Calculated properties

MnPd2Pb [Fm-3m, cubic] ((001) biaxial strain, ε = -1.2%) was studied in HSE06, where its lowest ω_opt(Γ) (< 0 if imaginary) equals 85.99 cm⁻¹.